Calculated properties

AlSbO4 (space group I41md), temperature: 300 by Boltzmann equation in r2SCAN => Tr(κL)/3 at 300 K from DFT (r2SCAN) and the Boltzmann transport equation 29.50 W/(m K), minimum over directions of the lattice thermal conductivity κl at 300 K from r2SCAN Boltzmann transport 28.42 W/(m K), lattice thermal conductivity anisotropy ratio κ_max/κ_min at 300 K (BTE, r2SCAN) 1.11, average frequency-normalised phonon linewidth at 300 K (Boltzmann transport, r2SCAN) 0.74 %, proportion of κL due to wave-like phonon tunnelling at 300 K (Boltzmann equation, r2SCAN) 1.75 %
BeAl2O4 (space group #227), temperature: 300, grain: 20 by Boltzmann equation in r2SCAN => Tr(κL)/3 at 300 K from DFT (r2SCAN) and the Boltzmann transport equation 34.95 W/(m K), minimum over directions of the lattice thermal conductivity κl at 300 K from r2SCAN Boltzmann transport 34.95 W/(m K), lattice thermal conductivity anisotropy ratio κ_max/κ_min at 300 K (BTE, r2SCAN) 1.00, average frequency-normalised phonon linewidth at 300 K (Boltzmann transport, r2SCAN) 0.55 %, proportion of κL due to wave-like phonon tunnelling at 300 K (Boltzmann equation, r2SCAN) 2.60 %, r²SCAN κl,avg at T = 300 K and grain size d = 20 nm 12.5 W/(m K); vs experiment: BeAl2O4 (alexandrite, Pnma): thermal conductivity = 0.23 W/(cm K) (300 K)
Cu2GaAlO4 (space group R-3m), temperature: 300 by Boltzmann equation in r2SCAN => Tr(κL)/3 at 300 K from DFT (r2SCAN) and the Boltzmann transport equation 39.27 W/(m K), lowest directional κL at 300 K (r2SCAN) 27.1 W/(m K), lattice thermal conductivity anisotropy ratio κ_max/κ_min at 300 K (BTE, r2SCAN) 2.35, average frequency-normalised phonon linewidth at 300 K (Boltzmann transport, r2SCAN) 1.66 %, proportion of κL due to wave-like phonon tunnelling at 300 K (Boltzmann equation, r2SCAN) 0.78 %
Cd2ZnAs6 (space group #22), temperature: 300 by Boltzmann equation in r2SCAN+rVV10 => Tr(κL)/3 at 300 K from DFT (r2SCAN) and the Boltzmann transport equation 2.29 W/(m K), minimum over directions of the lattice thermal conductivity κl at 300 K from r2SCAN Boltzmann transport 1.87 W/(m K), lattice thermal conductivity anisotropy ratio κ_max/κ_min at 300 K (BTE, r2SCAN) 1.68, average frequency-normalised phonon linewidth at 300 K (Boltzmann transport, r2SCAN) 2.05 %